Simulation summary

Zr5Te4 in I4/m, +1.6% (001) biaxial strain, out-of-plane dimension fixed / SevenNet-0 (machine-learned potential) / energy relative to the unstrained cell: 4.579 meV/atom / mean in-plane stress, positive in tension: 1.854 GPa
Ir2FeZn in Fm-3m / GGA-PBEsol / density: 15.83 g/cm³ / mean distance to the nearest neighbour: 2.583 Å / lattice constant a: 5.964 Å / mean distance from the Zn site to its 8 nearest neighbours: 2.583 Å
Bi2AcLi3 in P-3m1 / GGA-PBEsol (remark: without LO-TO splitting) / highest zone-center phonon frequency: 344 cm⁻¹
GaCoGe in Pnma / r²SCAN / density of states within about 0.4 eV of the Fermi level: 0.561 states/eV per atom
VNi5 in Cmmm / MEAM (force field) (remark: doubtful: it relaxed to a cell whose proportions differ from the given one's by over 8%) / shear modulus (Hill average): 115.0 GPa / Young's modulus (Hill average): 288.6 GPa / Poisson's ratio (Hill average): 0.255 / longitudinal speed of sound in a polycrystal: 6.535 km/s / transverse speed of sound in a polycrystal: 3.748 km/s / elastic Debye temperature: 546.9 K
AgHF2 in P63/mmc, +0.8% biaxial strain in the (0001) plane / r²SCAN / mean electron effective mass: 0.57 electron masses
ZnSn2O3 in P21/m / HSE06 / computed smallest direct gap: 1.384 eV / hole mass (harmonic mean over directions): 0.708 m_e
ScPrOS2 in P4/nmm / MACE-MPA-0 (machine-learned potential) / shear modulus (Hill average): 40.30 GPa / Young's modulus (Hill average): 102.7 GPa / elastic constant C11: 140.8 GPa / elastic constant C12: 48.76 GPa / elastic constant C13: 42.68 GPa / elastic constant C33: 132.0 GPa
Pb3S2Te in C2/c / GGA-PBEsol / hole mass (harmonic mean over directions): 0.116 m_e
TaW2S2Se2Te2 in P3m1 / r²SCAN+D3(BJ) / formation energy: -0.55 eV per atom
Ga4Al3Sb2As5 in R3m / HSE06 (remark: doubtful: it includes the strain energy of another functional's geometry) / formation energy: -0.42 eV per atom
PbLa in Pm-3m / HSEsol+SOC (remark: doubtful: the cell is unstable against strain in DFT) / elastic constant C11: 10.26 GPa / elastic constant C12: 78.43 GPa / elastic constant C44: -6.58 GPa
Mo2W2SSe7 in P3m1, +1% (0001) biaxial strain / GLLB-SC / computed smallest direct gap: 0.705 eV
PbAuSb in F-43m / MS2 / computed band gap: 0.00 eV
InPd4Au in Cmmm / r²SCAN / bulk modulus: 162 GPa
Ag3PdLa4 in Pmm2, -0.75% (001) biaxial strain / HSE06 / volume: 28.3 Å³ per atom